Computed values

crystal & symmetry & system & theory & remark & result \\
\hline
3C-silicon carbide & F-43m & complex formed by the C vacancy and H in an interstitial position, 3C polytype, charge 0, spin 1/2, about C2v symmetry, nucleus: C with 4 Si at 1.88 to 1.89 Å, 4.7 Å from the atom with the most spin, mean of 2 alike & DD-PBE0 on HSE06 geometries & - & isotropic ¹³C hyperfine coupling constant 7.86 MHz; b(¹³C) (where A∥ = a + 2b) 1.26 MHz; net spin within the atom's Voronoi cell 0.012 electrons \\
α-quartz silica & P3_221 & complex formed by a C-for-O substitution and a P-for-Si substitution, charge +1, spin 1, about C1 symmetry, nucleus: C with 1 P at 1.71 Å and 1 Si at 1.82 Å, part of the defect and with the most spin & r²SCAN on HSE06 geometries & in a test radical the isotropic part was over 25% off the all-electron value & isotropic ¹³C hyperfine coupling constant 176 MHz; b(¹³C) (where A∥ = a + 2b) -38.0 MHz \\
cubic diamond (carbon) & - & monovacancy, charge -1, spin 3/2, about Td symmetry, nucleus: C with 4 C at 1.50 to 1.55 Å, 1.5 Å from the atom with the most spin, mean of 12 alike & PBEsol on HSE06 geometries & - & isotropic ¹³C hyperfine coupling constant -4.35 MHz; b(¹³C) (where A∥ = a + 2b) 0.79 MHz; net spin within the atom's Voronoi cell 0.008 electrons \\
silicon & - & complex formed by substitutional C and a monovacancy, charge -1, spin 1/2, about Cs symmetry, nucleus: C with 3 Si at 1.86 Å, part of the defect, 4.35 Å from the atom with the most spin & HSE & - & isotropic ¹³C hyperfine coupling constant 4.36 MHz; b(¹³C) (where A∥ = a + 2b) 1.88 MHz; net spin within the atom's Voronoi cell 0.019 electrons; spin-up minus spin-down s occupation in the atom's PAW sphere 0.001 electrons; net p-electron spin within the atom's projector augmented-wave sphere 0.010 electrons \\
monoclinic hafnium oxide & - & complex formed by a C-for-O substitution and a C-for-O substitution, charge +1, spin 1/2, on the O site with 3 Hf at a mean 2.08 Å and the O site with 3 Hf at a mean 2.08 Å, about C1 symmetry, nucleus: C with 1 C at 1.30 Å and 3 Hf at 2.29 to 2.62 Å, part of the defect and with the most spin & HSE & - & isotropic ¹³C hyperfine coupling constant 1.08 MHz; b(¹³C) (where A∥ = a + 2b) 22.4 MHz; net spin within the atom's Voronoi cell 0.274 electrons; spin-up minus spin-down s occupation in the atom's PAW sphere 0.004 electrons; net p-electron spin within the atom's projector augmented-wave sphere 0.104 electrons \\